Computed values

## TaAlCu4 (F-43m)
r2SCAN+rVV10 results
remark: doubtful: it includes the strain energy of another functional's geometry
formation enthalpy: 0.06 eV per atom

## YRh2B2 (Fddd)
AM05 results
remark: doubtful: it includes the strain energy of another functional's geometry
formation enthalpy: -0.67 eV per atom

## K2ScCl5 (P4/mmm)
GGA-PBEsol results
remark: without LO-TO splitting
highest-frequency Γ mode without LO–TO splitting: 343 cm^-1

## Ta4CuAl3 (P3m1)
SevenNet-l3i5 (machine-learned potential) results
elastic stiffness constant C44: 31.09 GPa
Hill-averaged Poisson ratio: 0.450

## Ba3Mg3AsP2H3 (R3)
GGA-PBEsol results
remark: without LO-TO splitting
highest-frequency Γ mode without LO–TO splitting: 905 cm^-1

## Ti2MoPt (Fm-3m)
r²SCAN results
density: 10.49 g cm⁻³
average nearest-neighbor distance ⟨d_NN⟩: 2.709 angstrom
a-axis lattice constant: 6.257 angstrom
⟨d_NN⟩ (Ti site, 8-fold coordination): 2.709 angstrom

## ilmenite-type zinc metagermanate (R-3)
revTPSS results
theoretical E_gap: 2.60 eV

## Rb2AcYS4 (P2/m)
rMGGAC results
reciprocal of the direction-averaged inverse hole effective mass: 0.821 m_0

## Zr4RhCu (Cmmm)
rev-vdW-DF2 results
formation enthalpy: -0.37 eV per atom

## Hf2TiNbN4 (P3m1)
OFR2 results
D(E) averaged from about 0.2 eV below to about 0.2 eV above E_F: 0.389 states/eV per atom

## In3GaP2As2 (Cm)
GGA-PBEsol results
V/N: 25.3 Å^3/atom

## Cd2Zn3O5 (Cm), -2.4% uniaxial strain along [100]
r²SCAN results
remark: without LO-TO splitting
highest-frequency Γ mode without LO–TO splitting: 560 cm^-1